the gas-phase adduct of GaClF2 with HCl preceding protonolysis to GaCl2F and HF (singlet) was studied in ωB97X-D3(BJ), where its Ga–F separation for the bond that undergoes scission in the reaction equals 1.76 Å, its gallium-fluorine bond order from Mayer analysis for the bond that the reaction breaks equals 0.95, its H–Cl separation for the bond that undergoes scission in the reaction equals 1.29 Å, its hydrogen-chlorine bond order from Mayer analysis for the bond that the reaction breaks equals 0.94, its Ga–Cl distance (bond formed in the reaction) equals 2.54 Å and its Mayer bond order for the gallium–chlorine bond established in the course of the reaction equals 0.34.

the gas-phase adduct of GaF3 with CH3SH preceding protonolysis to Ga(CH3S)F2 and HF (singlet) was studied in ωB97X-D3(BJ), where its Ga–F separation for the bond that undergoes scission in the reaction equals 1.77 Å, its gallium-fluorine bond order from Mayer analysis for the bond that the reaction breaks equals 0.94, its H–S separation for the bond that undergoes scission in the reaction equals 1.34 Å, its hydrogen-sulfur bond order from Mayer analysis for the bond that the reaction breaks equals 0.95, its Ga–S distance (bond formed in the reaction) equals 2.41 Å and its Mayer bond order for the gallium–sulfur bond established in the course of the reaction equals 0.54.